Simulation summary

vdW-DF-cx predicts that Cu2CN2 (I4/mmm) (-0.75% biaxial strain in the (100) plane) has a lowest optical phonon at the zone centre (negative if imaginary) of 51.06 cm⁻¹. PBE gives Sc3In2N5 (R-3m) (+1.5% biaxial strain in the (0001) plane, other dimensions held) a lowest optical phonon at the zone centre (negative if imaginary) of 75.06 cm⁻¹. PBEsol predicts that IrPt (R-3m, rhombohedral) has a lowest optical phonon at the zone centre (negative if imaginary) of 111.8 cm⁻¹. rigid-ion Morse (force field) gives ordered Sn<sub>0.75</sub>Si<sub>0.25</sub>O<sub>2</sub> (Cmmm, orthorhombic) a lowest optical phonon at the zone centre (negative if imaginary) of 157.6 cm⁻¹.